Computed values

TaNb₂C₃ (P-3m1) was studied in PBE, where its N(E) within ~0.2 eV of E_F equals 0.342 states/eV per atom. A neutral aluminum-on-indium antisite (Al(In)) in ScInAlN₃ (P3m1) (calculated in a cell of 24 atoms) was studied in PBE, where its computed largest gap near E_F equals 1.574 eV and its computed HOMO-LUMO gap equals 1.574 eV. CaC2 (I4/mmm) was studied in rVV10 (remark: doubtful: it includes the strain energy of another functional's geometry), where its E_form equals -0.21 eV per atom. As measured, CaC2 (I4/mmm) has a formation enthalpy of -59.8 kJ/mol, or -0.207 eV/atom (C11, 298 K). Within PET-MAD-S 1.6 (machine-learned potential), Sc₂In₂AlGa₃N₈ (C2/m) is found to have a transverse acoustic velocity v_T in polycrystalline form of 4.209 km s⁻¹ and a Θ_D (elastic) of 638.2 K. Within r2SCAN, a silver atom occupying a mercury lattice site (Ag(Hg)) in Cu₂HgBr₄ (I-42m) (on 1 of 5 sublattice sites) is found to have a substitution energy E_sub of -0.06 eV. A two-dimensional (2D) nanosheet of Ni₂Cl₃Br (C2/m) (number of layers: 1) was studied in rev-vdW-DF2, where its orientationally averaged effective hole mass (harmonic average) equals 0.828 mₑ and its maximum local spin moment equals 1.425 μ_B. A two-dimensional (2D) nanosheet of TaMoSe₄ was studied in r2SCAN, where its work function equals 5.59 eV. Within r²SCAN+rVV10, GaB₆As (C2) is found to have a N(E) within ~0.4 eV of E_F of 0.121 states/eV per atom.